formula	case	theory	remark	length of the Ir–H bond [Å]	d_min(Ir–Ir) [Å]	longest Ir–Ir bond length [Å]
bare Ir(111)	surface Ir atom (bonded to H and 9 Ir; 0.1 Å above the adsorbate-free surface's top heavy atom) beside reacted HBr (split into Br (on Ir) and H (on Ir)), coverage 0.98 per nm²	r²SCAN+rVV10	other products may be lower	1.59	2.69	2.75